Simulation summary

compound; system; functional; remark; result
gas-phase reaction AlBr3(NHMe2) → AlBr3 + HNMe2; -; a collision-limit estimate on ωB97M(2)//PBE0-D3(BJ); not checked against measurements; "log10 k_∞ (s⁻¹), upper bound, 200 °C -1.0; log10 k_∞ (s⁻¹), upper bound, 300 °C 2.4; log10 k_∞ (s⁻¹), upper bound, 400 °C 4.8"
the gas-phase reaction SiMe2F2 → SiMeF2 + Me; -; a collision-limit estimate on PBE0-D3(BJ); not checked against measurements; "log10 k_∞ (s⁻¹), upper bound, 200 °C -24.8; log10 k_∞ (s⁻¹), upper bound, 300 °C -17.2; log10 k_∞ (s⁻¹), upper bound, 400 °C -11.9"
the gas-phase reaction InHI2 → InHI + I; -; a collision-limit estimate on ωB97M(2)//PBE0-D3(BJ); not checked against measurements; "log10 k_∞ (s⁻¹), upper bound, 200 °C -13.9; log10 k_∞ (s⁻¹), upper bound, 300 °C -8.6; log10 k_∞ (s⁻¹), upper bound, 400 °C -4.8"
the gas-phase reaction TeMe(NiPr2) → TeMe + NiPr2; -; a collision-limit estimate on CCSD(T)//PBE0-D3(BJ); "not checked against measurements; spin-orbit coupling is treated only roughly"; "log10 k_∞ (s⁻¹), upper bound, 200 °C 0.3; log10 k_∞ (s⁻¹), upper bound, 300 °C 3.6; log10 k_∞ (s⁻¹), upper bound, 400 °C 5.9"
gas-phase reaction Ni(OAc)2 → Ni(OAc) + OAc; -; a collision-limit estimate on PBE0-D3(BJ); "not checked against measurements; a ground state's spin is unsure"; "log10 k_∞ (s⁻¹), upper bound, 200 °C -24.5; log10 k_∞ (s⁻¹), upper bound, 300 °C -16.8; log10 k_∞ (s⁻¹), upper bound, 400 °C -11.4"
gas-phase reaction PH2(tBu) → PH2 + tBu; -; a collision-limit estimate on ωB97M-V//PBE0-D3(BJ); not checked against measurements; "log10 k_∞ (s⁻¹), upper bound, 200 °C -11.2; log10 k_∞ (s⁻¹), upper bound, 300 °C -5.9; log10 k_∞ (s⁻¹), upper bound, 400 °C -2.2"
gas-phase reaction Ge(OEt)2 → Ge(OEt) + OEt; -; a collision-limit estimate on PBE0-D3(BJ); not checked against measurements; "log10 k_∞ (s⁻¹), upper bound, 200 °C -20.5; log10 k_∞ (s⁻¹), upper bound, 300 °C -13.4; log10 k_∞ (s⁻¹), upper bound, 400 °C -8.4"
the gas-phase reaction [MoOF4]2 → 2 MoOF4; -; a collision-limit estimate on ωB97M-V//PBE0-D3(BJ); "not checked against measurements; at the collision or kT/h limit"; "log10 k_∞ (s⁻¹), upper bound, 300 °C 13.1; log10 k_∞ (s⁻¹), upper bound, 400 °C 13.1"
gas-phase reaction BCl2(NiPr2) → BCl2 + NiPr2; -; a collision-limit estimate on ωB97M(2)//PBE0-D3(BJ); not checked against measurements; "log10 k_∞ (s⁻¹), upper bound, 200 °C -36.4; log10 k_∞ (s⁻¹), upper bound, 300 °C -26.5; log10 k_∞ (s⁻¹), upper bound, 400 °C -19.5"
gas-phase reaction Mo(O)Me4 → Mo(O)Me3 + Me; -; a collision-limit estimate on CCSD(T)//PBE0-D3(BJ); not checked against measurements; "log10 k_∞ (s⁻¹), upper bound, 200 °C 3.2; log10 k_∞ (s⁻¹), upper bound, 300 °C 6.0; log10 k_∞ (s⁻¹), upper bound, 400 °C 8.0"
gas-phase reaction CaH2 → CaH + H; -; a collision-limit estimate on r²SCAN-D4//PBE0-D3(BJ); not checked against measurements; "log10 k_∞ (s⁻¹), upper bound, 200 °C -11.7; log10 k_∞ (s⁻¹), upper bound, 300 °C -6.9; log10 k_∞ (s⁻¹), upper bound, 400 °C -3.6"
the gas-phase reaction AsCl2(SMe) → AsCl2 + SMe; -; a collision-limit estimate on PBE0-D3(BJ); not checked against measurements; "log10 k_∞ (s⁻¹), upper bound, 200 °C -7.8; log10 k_∞ (s⁻¹), upper bound, 300 °C -3.2; log10 k_∞ (s⁻¹), upper bound, 400 °C 0.0"
the gas-phase reaction Ge(NMe2)2(OH)2 → Ge(NMe2)(OH)2 + NMe2; -; a collision-limit estimate on PBE0-D3(BJ); not checked against measurements; "log10 k_∞ (s⁻¹), upper bound, 200 °C -11.5; log10 k_∞ (s⁻¹), upper bound, 300 °C -5.9; log10 k_∞ (s⁻¹), upper bound, 400 °C -2.1"
the gas-phase reaction PMe2(nPr) → PMe2 + nPr; -; a collision-limit estimate on ωB97M(2)//PBE0-D3(BJ); not checked against measurements; "log10 k_∞ (s⁻¹), upper bound, 200 °C -14.0; log10 k_∞ (s⁻¹), upper bound, 300 °C -8.0; log10 k_∞ (s⁻¹), upper bound, 400 °C -3.9"
gas-phase reaction GeMe(OMe)3 → Ge(OMe)3 + Me; -; a collision-limit estimate on ωB97M-V//PBE0-D3(BJ); not checked against measurements; "log10 k_∞ (s⁻¹), upper bound, 200 °C -19.2; log10 k_∞ (s⁻¹), upper bound, 300 °C -12.7; log10 k_∞ (s⁻¹), upper bound, 400 °C -8.1"
gas-phase reaction BiF → Bi + F; -; a collision-limit estimate on PBE0-D3(BJ); "not checked against measurements; spin-orbit coupling is treated only roughly"; "log10 k_∞ (s⁻¹), upper bound, 200 °C -25.7; log10 k_∞ (s⁻¹), upper bound, 300 °C -18.6; log10 k_∞ (s⁻¹), upper bound, 400 °C -13.5"
gas-phase reaction Cu(dmp) → Cu + dmp; dmp: 3-dimethylaminopropyl; a collision-limit estimate on PBE0-D3(BJ); not checked against measurements; "log10 k_∞ (s⁻¹), upper bound, 200 °C -7.7; log10 k_∞ (s⁻¹), upper bound, 300 °C -3.4; log10 k_∞ (s⁻¹), upper bound, 400 °C -0.3"
gas-phase reaction B(NMe2)2(OiPr) → B(NMe2)2 + OiPr; -; a collision-limit estimate on ωB97M(2)//PBE0-D3(BJ); not checked against measurements; "log10 k_∞ (s⁻¹), upper bound, 200 °C -39.1; log10 k_∞ (s⁻¹), upper bound, 300 °C -28.7; log10 k_∞ (s⁻¹), upper bound, 400 °C -21.4"
gas-phase reaction [ZnClBr]2 → 2 ZnClBr; -; a collision-limit estimate on ωB97M-V//PBE0-D3(BJ); not checked against measurements; "log10 k_∞ (s⁻¹), upper bound, 200 °C 7.6; log10 k_∞ (s⁻¹), upper bound, 300 °C 9.3; log10 k_∞ (s⁻¹), upper bound, 400 °C 10.5"
gas-phase reaction Ir(EtCp)(C2H4)2 → Ir(EtCp)(C2H4) + C2H4; -; a collision-limit estimate on CCSD(T)//PBE0-D3(BJ); not checked against measurements; "log10 k_∞ (s⁻¹), upper bound, 200 °C -3.2; log10 k_∞ (s⁻¹), upper bound, 300 °C 0.7; log10 k_∞ (s⁻¹), upper bound, 400 °C 3.3"
gas-phase reaction Zr(iPr)(NMe2)3 → Zr(NMe2)3 + iPr; -; a collision-limit estimate on CCSD(T)//PBE0-D3(BJ); not checked against measurements; "log10 k_∞ (s⁻¹), upper bound, 200 °C -10.3; log10 k_∞ (s⁻¹), upper bound, 300 °C -5.1; log10 k_∞ (s⁻¹), upper bound, 400 °C -1.4"
gas-phase reaction HfCl3(OCH2CF3) → HfCl3 + OCH2CF3; -; a collision-limit estimate on PBE0-D3(BJ); not checked against measurements; "log10 k_∞ (s⁻¹), upper bound, 200 °C -35.1; log10 k_∞ (s⁻¹), upper bound, 300 °C -25.6; log10 k_∞ (s⁻¹), upper bound, 400 °C -18.9"
gas-phase reaction CoCp(CO)(CNMe) → CoCp(CNMe) + CO; CNMe: methyl isocyanide; a collision-limit estimate on CCSD(T)//PBE0-D3(BJ); "not checked against measurements; a large T1 diagnostic"; "log10 k_∞ (s⁻¹), upper bound, 200 °C -1.1; log10 k_∞ (s⁻¹), upper bound, 300 °C 2.3; log10 k_∞ (s⁻¹), upper bound, 400 °C 4.7"
gas-phase reaction ZnMe(SH) → ZnMe + SH; -; a collision-limit estimate on ωB97M-V//PBE0-D3(BJ); not checked against measurements; "log10 k_∞ (s⁻¹), upper bound, 200 °C -23.6; log10 k_∞ (s⁻¹), upper bound, 300 °C -16.6; log10 k_∞ (s⁻¹), upper bound, 400 °C -11.6"
gas-phase reaction SiF3(O2CH) → SiF3 + O2CH; -; a collision-limit estimate on ωB97M-V//PBE0-D3(BJ); not checked against measurements; "log10 k_∞ (s⁻¹), upper bound, 200 °C -39.7; log10 k_∞ (s⁻¹), upper bound, 300 °C -29.5; log10 k_∞ (s⁻¹), upper bound, 400 °C -22.3"
gas-phase reaction AlMe3(PMe3) → AlMe3 + PMe3; -; a collision-limit estimate on ωB97M(2)//PBE0-D3(BJ); not checked against measurements; "log10 k_∞ (s⁻¹), upper bound, 200 °C 8.8; log10 k_∞ (s⁻¹), upper bound, 300 °C 10.4; log10 k_∞ (s⁻¹), upper bound, 400 °C 11.5"
gas-phase reaction [BCl2(NH2)]2 → 2 BCl2(NH2); -; a collision-limit estimate on ωB97M-V//PBE0-D3(BJ); not checked against measurements; log10 k_∞ (s⁻¹), upper bound, 200 °C 12.9
gas-phase reaction GaMe2(OH) → GaMe2 + OH; -; a collision-limit estimate on r²SCAN-D4//PBE0-D3(BJ); not checked against measurements; "log10 k_∞ (s⁻¹), upper bound, 200 °C -31.2; log10 k_∞ (s⁻¹), upper bound, 300 °C -22.7; log10 k_∞ (s⁻¹), upper bound, 400 °C -16.7"
the gas-phase reaction PH2Cl → PH2 + Cl; -; a collision-limit estimate on PBE0-D3(BJ); not checked against measurements; "log10 k_∞ (s⁻¹), upper bound, 200 °C -19.6; log10 k_∞ (s⁻¹), upper bound, 300 °C -13.3; log10 k_∞ (s⁻¹), upper bound, 400 °C -8.9"
gas-phase reaction [MgBr2]2 → 2 MgBr2; -; a collision-limit estimate on ωB97M(2)//PBE0-D3(BJ); not checked against measurements; "log10 k_∞ (s⁻¹), upper bound, 200 °C -0.4; log10 k_∞ (s⁻¹), upper bound, 300 °C 2.6; log10 k_∞ (s⁻¹), upper bound, 400 °C 4.7"
the gas-phase reaction Hf(NMe2)2(OiPr)2 → Hf(NMe2)2(OiPr) + OiPr; -; a collision-limit estimate on r²SCAN-D4//PBE0-D3(BJ); not checked against measurements; "log10 k_∞ (s⁻¹), upper bound, 200 °C -33.7; log10 k_∞ (s⁻¹), upper bound, 300 °C -24.4; log10 k_∞ (s⁻¹), upper bound, 400 °C -17.8"
gas-phase reaction [Sr(OMe)2]2 → 2 Sr(OMe)2; -; a collision-limit estimate on r²SCAN-D4//PBE0-D3(BJ); not checked against measurements; "log10 k_∞ (s⁻¹), upper bound, 200 °C -5.7; log10 k_∞ (s⁻¹), upper bound, 300 °C -1.3; log10 k_∞ (s⁻¹), upper bound, 400 °C 1.9"